D022 TaGa3 (100) surface, thickness t = 7.7 Å; DFT (PBE); mean NN distance 2.701 angstrom; height difference between the highest and lowest nuclei in the film 6.211 angstrom; shortest interatomic distance 2.639 angstrom
Mg2Sc (10-10) surface in P63/mmc, thickness t = 8.3 Å; DFT (r2SCAN); mean NN distance 3.159 angstrom; height difference between the highest and lowest nuclei in the film 6.320 angstrom; shortest interatomic distance 3.113 angstrom